SnSiSSe3, sheet / PBEsol (remark: doubtful) / work function: 5.5 eV
TaMoSe4, sheet, on the lattice of TaMoS4 / PBE+SOC / work function: 5.3 eV
ZrSnS4, sheet, on the lattice of TiSnS4 / PBEsol / work function: 6.2 eV
VSe2, sheet / HSE06 (remark: doubtful: this k-mesh is coarse for a metal) / work function: 4.9 eV
Hf2ZrTaSe8, sheet / WC / work function: 5.1 eV
NbWTe4, sheet, +3% uniaxial strain in its plane, at right angles to a shortest lattice vector / PW91 / work function: 4.9 eV
GeTe2, sheet / PBEsol / work function: 4.2 eV
ZrTiTe4, sheet, -1.5% biaxial strain in its plane / PBEsol / work function: 4.9 eV
MoReS4, sheet, -0.8% biaxial strain in its plane / PBEsol / work function: 4.4 eV
TaNb2Se6, sheet / PBE / work function: 5.0 eV
SbVSe4, sheet / PBE / work function: 5.4 eV
CrSe2, sheet / PBE / work function: 5.5 eV
RuFeCTe, sheet / PBEsol / work function: 4.2 eV
GeSe2, sheet / AM05 (remark: doubtful) / work function: 5.6 eV
VNbS4, sheet / LDA / work function: 6.2 eV
CuO, sheet, on the lattice of SnO / r²SCAN / work function: 4.9 eV
PtTa2S4Se2, sheet / r²SCAN (remark: doubtful) / work function: 5.3 eV
HfSnSe2Te2, sheet / r²SCAN (remark: doubtful) / work function: 5.6 eV
HfSnS2Se2, sheet / r²SCAN (remark: doubtful) / work function: 6.0 eV
Ti2SSe3, sheet, +1.5% uniaxial strain in its plane, at right angles to a shortest lattice vector, other dimensions held / LDA / work function: 5.6 eV
FeSe, sheet / PBEsol (remark: doubtful) / work function: 4.3 eV
NbWS4, sheet, +4% biaxial strain in its plane / LDA / work function: 6.3 eV
MoNbTe4, sheet, on the lattice of MoReTe4 / r²SCAN / work function: 4.9 eV
HfMoS4, sheet / optB86b-vdW / work function: 5.7 eV